Computed values

Within HSE06, 2H delafossite copper aluminum oxide (-1% biaxial strain parallel to (11$\bar{2}$0)) is found to have a calculated smallest direct gap of 3.942 eV.
Within PBEsol, LiInS2 (I41/amd) is found to have a ΔE$_{f}$ of -0.89 eV per atom.
RbMgSb (P4/nmm) was studied in WC, where its directional harmonic mean hole mass ⟨1/m$_{h}$*⟩⁻¹ equals 0.496 m_0.
scandium tantalate (I$\bar{4}$m2) was studied in HSE06, where its calculated smallest direct gap equals 3.970 eV.